Calculated properties

PBE+D3(BJ) gives trigonal SnGeSe4 (P-3m1) an elastic modulus C33 of 29.48 GPa, an elastic modulus C44 of 10.16 GPa and a ν_H of 0.286.
WC gives rhombohedral In2ClBr (R-3m) an elastic modulus C33 of 24.74 GPa, an elastic modulus C44 of 14.24 GPa, a ν_H of 0.384, a longitudinal acoustic velocity (polycrystalline average) of 2.681 km s⁻¹, a S-wave velocity of the polycrystalline material of 1.162 km s⁻¹ and a Debye temperature Θ_D from the average sound velocity of 122.3 K.